Computed values

1. cubic Ru$_{4}$Fe$_{3}$Sc$_{8}$ in Pm$\bar{3}$m: GGA-PBEsol G 40 GPa, modulus of elasticity 109 GPa
2. trigonal Re$_{2}$W$_{3}$B$_{4}$C$_{3}$ in P3m1: r²SCAN G 298.8 GPa, modulus of elasticity 710 GPa
3. orthorhombic palladium phosphide sulfide in Pbcn: r2SCAN+rVV10 G 33 GPa, modulus of elasticity 85 GPa
4. rhombohedral CuCa$_{2}$LiSeS$_{2}$ in R3m: r²SCAN G 40 GPa, modulus of elasticity 99 GPa
5. BiNiO2F in P4mm: r2SCAN+rVV10 G 40 GPa, modulus of elasticity 106 GPa
6. MnCo2Ga5 in R-3m: r²SCAN G 54 GPa, modulus of elasticity 137 GPa
7. hexagonal VCsF$_{3}$ in P6$_{3}$mc: r2SCAN+U G 25 GPa, modulus of elasticity 65 GPa
8. rhombohedral NaScC$_{2}$O$_{6}$ in R$\bar{3}$: r²SCAN G 34.7 GPa, modulus of elasticity 87.7 GPa